Simulation summary

When C₁₁H₂₄Cl₆Ga₂Te₂ (P1̄) is calculated with r2SCAN+D4, the electron effective mass is 2.27 electron masses.
We ran HSE06+D3 on CaAu₂GeS₂Se₂ (C2) ((100) biaxial strain, ε = +1.2%) and found that its electron effective mass is 0.31 electron masses.
When carbon diselenide (P4₂/mnm) is calculated with r2SCAN+D4, the electron effective mass is 1.13 electron masses.
We ran r2SCAN+D3(BJ) on monoclinic tetrathiafulvalene (C₆H₄S₄) ((001) biaxial strain, ε = +1%) (remark: doubtful) and found that its electron effective mass is 1.39 electron masses.
We ran revTPSS on Ge2TeS3 (C2) (+1% uniaxial strain along [010], other dimensions held) and found that its electron effective mass is 0.47 electron masses.
When C₆FI₂N₃O₆ (C2) is calculated with r2SCAN+D3(BJ) (remark: doubtful: two programs disagree under rVV10), the electron effective mass is 3.34 electron masses.
When Zn₆SSe₂Te₃ (Pm) (+3% biaxial strain in (001), no Poisson relaxation) is calculated with DFT (PBEsol), the electron effective mass is 0.08 electron masses.
We ran HSE06 hybrid DFT on MgZn₅S₆ (C222) and found that its electron effective mass is 0.21 electron masses.
When C₈H₁₀N₂O₆ (P1) is calculated with HSE06+D3(BJ), the electron effective mass is 4.33 electron masses.
We ran r2SCAN meta-GGA on Tl₂GeClBr₅ (I4mm) and found that its electron effective mass is 0.32 electron masses.
When C₄H₉N₅ (C2/c) ((001) biaxial strain, ε = -1%) is calculated with SG4, the electron effective mass is 4.53 electron masses.
We ran DFT (PBEsol) on Ca₂TeF₂ (P3̄m1) ((112̄0) biaxial strain, ε = -1%) and found that its electron effective mass is 0.54 electron masses.
When Cu₂HfSe₃ (C2/m) is calculated with r2SCAN meta-GGA, the electron effective mass is 0.83 electron masses.
When C₁₇H₂₂B₁₀ (P1̄) (pressure: 0.5 GPa) is calculated with r2SCAN+D3(BJ)-ATM (remark: doubtful: the cell isn't fully relaxed), the electron effective mass is 4.85 electron masses.
We ran DFT-LDA on BaYLiS₃ (P2₁/m) and found that its electron effective mass is 0.44 electron masses.
When KSrSb (P4/nmm) is calculated with r2SCAN meta-GGA, the electron effective mass is 0.26 electron masses.
When LiNbFeSn (F4̄3m) is calculated with MS2, the electron effective mass is 0.44 electron masses.
When scandium oxyiodide (Pmmn) is calculated with LDA (VWN), the electron effective mass is 1.35 electron masses.
We ran r2SCAN meta-GGA on CoSb2-type iridium dinitride ((100) biaxial strain, ε = -0.75%) and found that its electron effective mass is 1.57 electron masses.
We ran TASK on Cd₃ZnS₃Se (Amm2) and found that its electron effective mass is 0.20 electron masses.
We ran HSE06 hybrid DFT on Ba₃CaHf₂Se₈ (P3̄m1) and found that its electron effective mass is 0.42 electron masses.
We ran MS0 on SiGeC₂ (P3m1) (pressure: 8 GPa) and found that its electron effective mass is 0.39 electron masses.
We ran r2SCAN+D3(BJ) on C₉H₃F₂NO₂S (C2/c) and found that its electron effective mass is 5.87 electron masses.
We ran DFT (PBEsol) on thortveitite-type indium pyrosilicate ((010) biaxial strain, ε = -3%) and found that its electron effective mass is 0.36 electron masses.
We ran r2SCAN meta-GGA on gallium monosulfide (R3̄m) (remark: doubtful) and found that its electron effective mass is 0.54 electron masses.
When Pb₄ZnSeTe₄ (R3m) is calculated with DFT-LDA (remark: doubtful: the gap is so narrow that the bands may be inverted), the electron effective mass is 0.13 electron masses.
We ran AM05 on rutile tin(IV) oxide ((100) biaxial strain, ε = +3%) and found that its electron effective mass is 0.16 electron masses. Experiment gives unstrained SnO2 (P42/mnm) an electron mass of 0.3 m_e (density-of-states).
When Rb3NaAu2Sb2 (Pm) (on the lattice of K3NaAu2Sb2) is calculated with HSE06 hybrid DFT, the electron effective mass is 0.30 electron masses.
When GaAl2As3 (P3m1) is calculated with r2SCAN meta-GGA (remark: doubtful), the electron effective mass is 0.11 electron masses.
We ran DFT (PBEsol) on ScGa₂AlN₄ (Pm) and found that its electron effective mass is 0.28 electron masses.
We ran DFT (PBEsol) on In5GaAlN7 (R3m) (-1.5% uniaxial strain along [0001]) and found that its electron effective mass is 0.11 electron masses.
We ran optPBE-vdW on CrBrI2 (Amm2) (remark: not the ground state; doubtful) and found that its electron effective mass is 0.88 electron masses.